HSE06 hybrid DFT run on an O vacancy with added N near the interface of amorphous HfO2 on amorphous InGaZn4O7, 1.8 Å into the amorphous InGaZn4O7 from interface 1 (remark: one site in one model; this method missed its lab check) finished: isotropic HFCC (14N) of the atom with the largest spin population, charge state 0 = 30.2 MHz